{"formula": "CaGa2PbO6", "sg": "R-3", "case": "at 3 GPa", "xc": "GLLB-SC", "electron band mass [m_e]": 0.50}
{"formula": "AuAlO3", "sg": "C2/c", "xc": "PBE", "electron band mass [m_e]": 1.10}
{"formula": "LiMg6GaO8", "sg": "P4/mmm", "xc": "PBE", "electron band mass [m_e]": 0.43}
{"formula": "CuGaW2O8", "sg": "C2/c", "case": "-2% biaxial strain in the (100) plane", "xc": "PBEsol", "remark": "doubtful", "electron band mass [m_e]": 1.78}
{"formula": "InGa2N3", "sg": "P3m1", "xc": "GLLB-SC", "electron band mass [m_e]": 0.13}
{"formula": "W3MoO12", "sg": "I4mm", "xc": "PBEsol", "remark": "doubtful", "electron band mass [m_e]": 0.23}
{"formula": "ordered Si1.5Ge1.5N4", "sg": "R3", "case": "ε = +4.5% along [0001], all other strain components zero", "xc": "PBEsol", "electron band mass [m_e]": 0.30}
{"formula": "Sb2Ge3O9", "case": "2D slab, uniaxially strained in-plane by +1%, normal to a shortest lattice vector", "xc": "LAK", "remark": "doubtful", "electron band mass [m_e]": 6.74}
{"formula": "ordered W0.25Mo0.75S2", "sg": "Imm2", "xc": "PBE+D3(BJ)", "remark": "doubtful", "electron band mass [m_e]": 0.57}
{"formula": "Al4TeSe2S", "sg": "R3m", "xc": "PBE+D3(BJ)", "electron band mass [m_e]": 0.40}
{"formula": "I2O5", "sg": "P21/c", "xc": "PBEsol", "electron band mass [m_e]": 0.77}
{"formula": "ordered In0.5Ga1.5O3", "sg": "Cm", "xc": "LAK", "electron band mass [m_e]": 0.23}